Q: What does hybrid DFT (HSE06) give for Ba+Ta co-substituted HfO$_{2}$ with the tetragonal P42/nmc structure (cation-site fractions: 3.12% Ba, 6.25% Ta) (σ = 0, single SQS configuration, Hf$_{29}$Ta$_{2}$BaO$_{64}$) (remark: the same calculation in r2SCAN+rVV10 missed its lab check; the tetragonal cell is distorted, and is tetragonal only on average)?
A: The mean static relative permittivity at constant strain is 29.3, the smallest principal component of the clamped static dielectric tensor is 22.7, the intermediate principal value of the clamped static dielectric tensor is 30.7 and the highest principal static relative permittivity at constant strain is 34.4.

Task: estimate the r2SCAN-D4/SMD//B3LYP-D4 result for Hf-N cleavage by F⁻(aq) in HfF$_{3}$-NH$_{2}$ (oxidized Hf nitride surface, cluster model) (3 extra explicit H2O, [etchant] = 1 M, incoming ligand coordinates to the metal first) (remark: this method missed its lab check; includes the metal's uptake of water; the metal may hold too few waters).
Answer: G$_{rel}$ of the reactant complex (RC) at 25 °C, with the infinitely separated reactants set to zero -151.1 kJ/mol, activation free energy from the separated reactants to the first transition state (Hf–F bond formation) at 25 °C -117.7 kJ/mol, G(intermediate) − G(separated reactants) at 25 °C (bond intact, new non-aqua ligand on the metal) -184.7 kJ/mol, ΔG(isolated reactants → transition state 2) for cleavage of the Hf–N bond at 25 °C -135.6 kJ/mol and Gibbs energy ΔG of the post-reactive complex relative to the reactants at infinite separation (25 °C) -183.8 kJ/mol

Q: What does DD-PBE0 give for interstitial hydrogen in amorphous tin zinc oxide (Sn:Zn = 1:2) (E$_{F}$ at the CBM, referenced to ½H$_{2}$) (remark: a learned potential made the glass; the activation energy is too high, to judge by measurements on In-Ga-Zn oxides)?
A: The standard deviation over samples of the lowest formation energy plus long-range migration barrier, charge +1 is 0.15 eV.

Q: What does DFT (r2SCAN) give for an O atom (of a hydroxyl; neighbours In at 2.08 Å (which has 5 O), In at 2.24 Å (6 O); H at 0.990 Å; 0.99 Å from the defect) at interstitial H (charge -1; as a hydroxyl; nearest metals In at 2.6 Å, In at 2.6 Å, In at 3.0 Å, In at 3.0 Å and Ga at 3.2 Å) in amorphous In-Ga oxide (In:Ga = 3:1) (remark: such values missed their lab check; a learned potential made the glass; it may ionize in a larger cell; metals trap two of the electrons, and in HSE06 such forms are almost never as stable as charge +1; includes a lasting rearrangement of the glass)?
A: The oxygen-17 quadrupolar coupling C_Q is 6.43 MHz and the quadrupolar asymmetry parameter η$_{Q}$ is 0.47.

Q: What does hybrid DFT (HSE06) give for a vacant O site near the interface of the ZrO$_{2}$/SiO$_{2}$ stack on the (001) face of Si (0.8 Å into amorphous SiO$_{2}$ from interface 3 (second SiO$_{2}$/ZrO$_{2}$ interface), site bonded to 1 Si and 2 Zr) (remark: one site in one model; a nearby site is lower; a lower state of another sort isn't counted; not converged with the cell's size; this method missed its lab check)?
A: The thermodynamic transition level ε(+2/0) relative to the Si valence band maximum is 0.38 eV, the (+2/0) charge transition level below the CBM of Si is 0.74 eV, the Fermi level above the amorphous ZrO$_{2}$ VBM at which charge states +2 and 0 have equal formation energy is 3.68 eV, the E$_{CBM}$(a-ZrO$_{2}$) − ε(+2/0) is 1.38 eV, the Fermi level above the amorphous SiO$_{2}$ VBM at which charge states +2 and 0 have equal formation energy is 4.22 eV and the E$_{CBM}$(a-SiO$_{2}$) − ε(+2/0) is 3.25 eV.

Q: What does r2SCAN+rVV10//rev-vdW-DF2 give for the reaction Si2H6* → 2 SiH3* on Co/Si-terminated CoSi(100) precovered with 3.2 Me-amd per nm² (1.56 nm² cell, Me-amd: N,N'-dimethylacetamidinate) (remark: the same calculation in rev-vdW-DF2 missed its lab check on clean surfaces' barriers; the layer has a lower arrangement that the search missed; the saddle has no imaginary mode on a rigid slab; the slab's lower magnetic state isn't used; the clean surface's cell may differ in width)?
A: The ΔE$_{TS}$ relative to the clean surface (gas-phase reference for both) is 1.08 eV.

Q: What does transition-state theory on r2SCAN+rVV10 give for a single Cu adatom on uncoated GaAs(110) (remark: this method missed its lab check on barriers; the search for paths was incomplete; the adatom is metastable, as it's lower once it enters or rearranges the surface; the prefactor is assumed, and may be tenfold off)?
A: The jump rate per path in the next-easiest direction after the easiest at 25 °C is 88000 s⁻¹, the jump rate per path in the next-easiest direction after the easiest at 100 °C is 2.7e+06 s⁻¹, the jump rate per path in the next-easiest direction after the easiest at 250 °C is 1.4e+08 s⁻¹ and the jump rate per path in the next-easiest direction after the easiest at 400 °C is 1.2e+09 s⁻¹.

Q: What does RPBE on rescaled rev-vdW-DF2 geometries give for subsurface interstitial N under the Si-terminated C49-TiSi2(021) surface (axes a < c < b, the most weakly bound atom of an adsorbed layer of 9.8 N atoms/nm² (8 per cell), with the others left on the surface, most stable site 2.37 to 4.73 Å deep) (remark: the same calculation in rev-vdW-DF2 missed its lab check on pure metals; the real surface would probably be partly covered by its own adatoms; the layer reconstructs the surface, and other reconstructions may be lower; reference state: metastable, as a structure with one of the layer's atoms under the surface lies lower)?
A: The energy referenced to nitrogen adsorbed on the surface is 1.55 eV.

Q: What does DFT (r2SCAN) give for an O atom (bonded to 5 Zn; 3.83 Å from the defect) at an O vacancy holding one H (charge -1; as H on metal; the missing O was bonded to 4 Zn; nearest metals Zn at 1.6 Å, Zn at 1.8 Å, Zn at 1.8 Å, Zn at 2.5 Å and Zn at 3.4 Å) in amorphous ternary oxide containing gallium and zinc in a mole ratio of 1 to 5 (remark: such values missed their lab check; a learned potential made the glass; metals trap two of the electrons, and in HSE06 such forms are almost never as stable as charge +1)?
A: The oxygen-17 quadrupolar coupling C_Q is -1.86 MHz and the quadrupolar asymmetry parameter η$_{Q}$ is 0.53.

Task: estimate the DFT-PBEsol result for randomly distributed substitutional Br on Ir sites in Ir [Fm$\bar{3}$m] (c = 5.8/100 per lattice site).
Answer: typical nearest-neighbor distance d(Br–Br) 3.22 Å, typical distance d(Br–Ir) to the closest Ir atom 2.53 Å and typical nearest-neighbor distance d(Ir–Ir) 2.67 Å

Task: estimate the rev-vdW-DF2 result for HBr adsorbed on Al-terminated Al3Ti(110) precovered with 8.6 Br per nm² (1.4 nm² cell) (remark: the surface itself rearranges; the layer rearranges into a lower form than its reference; the layer has a lower arrangement that the search missed; may include a further rebuilding of the surface).
Answer: intra-adsorbate Br–H bond length 1.45 Å

Q: What does CCSD(T)//ωB97X-D3(BJ) give for the gas-phase dissociative ionization e⁻ + SnCl2(SMe2) → SnCl2⁺ + Me2S + 2 e⁻ (remark: not checked against measurements)?
A: The thermochemical threshold at 0 K is 10.84 eV.

Task: estimate the r2SCAN+rVV10 result for a gain peak (mostly the O-H stretch of hydrogen-bonded OH bonded to Si) in the infrared difference spectrum (after less before, reacting groups only, field normal to the surface, 20 cm-1 line width) of the step O-HfCl2(OH)* + H2O → O-HfCl(OH)2* + HCl (earlier: HfCl4 binds at O-H and loses Cl as HCl, then H2O replaces the grafted group's Cl with OH, releasing HCl) on alpha-cristobalite SiO$_{2}$ (101) surface carrying 4.9 × 10¹⁴ single silanols/cm² (1.6 nm² supercell) (remark: such values missed their lab check in r2SCAN+rVV10; the product may have lower forms).
Answer: wave number (harmonic) 3359 cm^-1

Q: What does optB88-vdW on rev-vdW-DF2 geometries give for an ordered monolayer of the phosphonic acid C8H19O3P (R-PO(OH)2 → RPO3* + H2, R = octyl) on clean Ta(110) single-crystal surface (1-molecule cell, 4.35 molecules/nm²) (remark: not checked against measurements)?
A: The ΔE$_{rxn}$ per molecule (vs uncoated surface + gas, negative if favourable) is -4.83 eV.

Q: What does DFT-PBEsol give for the band of the symmetric Ru-C stretch of CH bonded to two C and Ru (2 modes per cell) at the reacting site after the step RuCp2 → Ru(C5H5)* + C5H5* on uncovered (0001) face of ruthenium (1.0 nm² supercell) (remark: the product may have lower forms)?
A: The bond length averaged over the stretching bonds is 2.250 Å.

Q: What does DFT (r2SCAN) give for the ($\mathrm{Ge_{Si}}$–$\mathrm{Ge_{Si}}$) defect complex in β-Si$_{3}$N$_{4}$ (overall spin moment 1 μB when the defect charge is -1, 0 μB when it is -2, metastable arrangement when it is -2) (remark: one charge is never the lowest (negative U); such barriers missed their lab check, and real ones can be far lower)?
A: The classical barrier for electron capture at charge state -1 (configuration-coordinate diagram) is 0.15 eV, the Marcus activation energy for electron capture by the defect in charge state -1 is 0.14 eV and the Marcus barrier for valence-band hole capture by the -2 charge state is 1.68 eV.

Task: estimate the ωB97M-V/SMD//B3LYP-D4 result for the aqueous cleavage of the Ge-Si bond of Ge(OH)-Si at a corner of a ten-atom cage cut from silicon and capped with H, as on a (111) face, with Si elsewhere (a cluster model of SiGe) by HF (reactants plus 3 explicit H2O, etchant conc. 1 M, direct non-adduct route) (remark: this method missed its lab check; ωB97M-V's barriers for Ge and SiGe are far above those from measured etch rates).
Answer: gas-phase electronic component of the free-energy barrier at 25 °C 96.3 kJ/mol, continuum solvation contribution to the Gibbs energy of activation at 25 °C 12.3 kJ/mol, zero-point vibrational energy (ZPVE) contribution to the Gibbs energy of activation at 25 °C -6.5 kJ/mol, thermal enthalpy correction to ΔG‡ (excluding ZPE) at 25 °C 2.4 kJ/mol and −TΔS contribution to ΔG‡ at 25 °C 47.9 kJ/mol

Q: What does ωB97X-D3(BJ) give for gaseous Cu(nacnac)(NCMe)⁻ (doublet, anion of: (acetonitrile)(N,N'-dimethyl-2,4-pentanediiminato)copper) (remark: the ion is at best metastable)?
A: The net Hirshfeld charge on the Cu atom is 0.30 e, the Hirshfeld charge on the N,N'-dimethyl-2,4-pentanediiminato ligand is -0.64 e, the Hirshfeld charge on the MeCN ligand is -0.66 e, the integrated spin density on the Cu atom (Hirshfeld partitioning) is 0.10, the Hirshfeld spin population on the N,N'-dimethyl-2,4-pentanediiminato ligand is 0.03 and the Hirshfeld spin density on the acetonitrile ligand is 0.86.

Task: estimate the DFT-PBEsol result for atomic Si_ads on the (111) face of Cu [Fm$\bar{3}$m] (vicinal face: (557) (unreconstructed), step type: A (close-packed, square microfacet), terrace width: 12.4 Å, step length per Si: 7.6 Å, site: mid-terrace, coordination: 4 terrace Cu) (remark: not checked against measurements).
Answer: E − E(most stable terrace site) 0.04 eV

Q: What does DFT (r2SCAN) give for the ($\mathrm{Y_{Al}}$–$\mathrm{Zn_{Al}}$) defect complex in w-AlN (defect charge of -1) (remark: such values missed their lab check)?
A: The ΔE$_{B}$(N 1s) w.r.t. perfect bulk (initial-state approx., 1 atom, 1.4 Å from defect center) is -1.15 eV, the ΔE$_{B}$(N 1s) w.r.t. perfect bulk (initial-state approx., 1 atom, 2.3 Å from defect center) is -1.03 eV, the N 1s core-electron binding energy shift ΔCEBE referenced to defect-free bulk (initial-state model, mean of 2 atoms at a distance of 2.5 Å from the defect centre) is -0.81 eV, the N 1s core-electron binding energy shift ΔCEBE referenced to defect-free bulk (initial-state model, mean of 2 atoms at a distance of 3.3 Å from the defect centre) is -0.87 eV, the ΔE$_{B}$(N 1s) w.r.t. perfect bulk (initial-state approx., 1 atom, 3.4 Å from defect center) is -0.86 eV and the ΔE$_{B}$(N 1s) w.r.t. perfect bulk (initial-state approx., 1 atom, 4.4 Å from defect center) is 0.07 eV.

Task: estimate the ωB97X-D3(BJ) result for the gas-phase oxidative addition Ru(CH2CHCH2)2 + NH3 → RuH(CH2CHCH2)2(NH2).
Answer: change in entropy from reactants to products at 298 K and 1 bar -158.9 J/(mol K) and ZPE contribution to the enthalpy of reaction 10.3 kJ/mol

Q: What does HSE06 on r2SCAN geometries give for a Zn atom (neighbours O at 1.96, 2.01 and 2.02 Å; H at 1.61 Å; nearest metal Zn at 2.78 Å; 1.61 Å from the defect) at an O vacancy holding one H (charge 0; as H on metal; the missing O was bonded to 1 In and 2 Zn; nearest metals Zn at 1.8 Å, Zn at 1.9 Å, In at 2.7 Å, Zn at 3.2 Å and Zn at 3.7 Å) in amorphous ternary oxide containing indium and zinc in a mole ratio of 1 to 1 (remark: a learned potential made the glass; this form is never the stable one in HSE06)?
A: The N$_{s}$↑ − N$_{s}$↓ in the atom's PAW sphere is 0.003 electrons, the p-electron spin moment of the atom within its PAW sphere is 0.003 electrons and the on-site d spin population (PAW sphere) is 0.001 electrons.

Task: estimate the DFT (r2SCAN) result for an extra Y atom in amorphous Ru46W28N26 (relaxed from the largest voids, mean over sites) (remark: a learned potential made the glass).
Answer: Bader charge of Y at rest 1.81 e, Y Bader volume at the local minimum 12.6 Å³, magnetic moment of Y at its equilibrium site 0 Bohr magnetons and distance from Y to its nearest neighbor at rest 2.31 Å

Q: What does DFT-PBEsol give for Pb diffusion along the Σ11 (113)[1$\bar{1}$0] symmetric tilt grain boundary in fcc Rh (remark: the same calculation in r2SCAN missed its lab check)?
A: The relative energy of substitutional Pb, referenced to the most stable Pb state there is 0.00 eV and the E(Pb_Rh + V_Rh pair) − E(most stable Pb state there) is 0.76 eV.